| formula | symmetry | system | functional | remark | result |
|---|---|---|---|---|---|
| Ta(CH3)3Cl2* → Ta(CH3)3Cl* + Cl* on Ta-precovered, Al-terminated Al3Ta(110) (17.9 Ta/nm²) | - | lateral cell area: 1.4 nm² | rev-vdW-DF2 | - | transition-state Ta–Cl bond length for the bond being broken 3.19 angstrom; imaginary frequency of the transition state (magnitude, rigid slab) 18 cm^-1; Q_ads^TS (Bader, net) -1.65 e; zero-point energy contribution to the forward activation barrier 0.03 eV |
| diamond cubic Si | - | substitutional Ga dopant, in the q = -1 charge state | HSE06 (partly with r²SCAN force constants) + T-matrix | not checked against measurements | frequency of the lowest phonon-scattering resonance, sharp or broad, determined from scattering phase shifts 3.2 THz |
| AlSc | Pm-3m | Y diffusion via vacancies, starting from Y_Al + V_Al, lowest-energy pair with Y moved to the Sc site | PBEsol on r²SCAN geometries | not checked against measurements; the whole cell distorts, so it may depend on the cell's size; an upper bound; activation energies built on it missed their lab check | E_m (3D) 3.02 eV; E_saddle,max (solute hops) − E_min (solute–vacancy pair) 1.76 eV |
| amorphous In-Ga-Zn-O (In:Ga:Zn = 3:1:2) | - | O atom (bonded to 1 In and 2 Ga; 3.21 Å from the defect) at an O vacancy (charge 0; the missing O was bonded to 1 In and 2 Zn; nearest metals Zn at 1.7 Å, Zn at 1.8 Å, In at 1.8 Å, In at 3.2 Å and Ga at 3.5 Å) | r²SCAN | such values missed their lab check; a learned potential made the glass | C_Q (e²qQ/h) of ¹⁷O 5.21 MHz; asymmetry parameter η of the electric field gradient tensor 0.30 |